oxygen vacancy (V_O) close to the interface between amorphous SiO2 and amorphous InGaZnO4 (model 2) (site in the amorphous InGaZnO4 film, 2.1 Å off interface 2, bonds to 1 gallium, 2 indium and 1 zinc) was studied in DFT-r2SCAN (remark: one site in one model; shallow levels aren't counted; a lower structure may be missing), where its stable defect charge from VBM to CBM of amorphous InGaZnO4 equals 2 e.
Within DFT-r2SCAN, Sn on Ga's site near the interface of amorphous Al2O3 on amorphous InGaZnO4 (2.5 Å into the amorphous InGaZnO4 from interface 1) (remark: one site in one model; shallow levels aren't counted) is found to have a stable defect charge from VBM to CBM of amorphous InGaZnO4 of 1 e.
a regular Ga atom (as a self-trapping site) near the interface of amorphous HfO2 on amorphous InGaZnO4 (within a-InGaZnO4, 6.4 Å beyond interface 1, first shell of 4 O) was studied in DFT-HSE06 (remark: one site in one model; shallow levels aren't counted), where its stable defect charge from VBM to CBM of amorphous InGaZnO4 equals 0.00 e.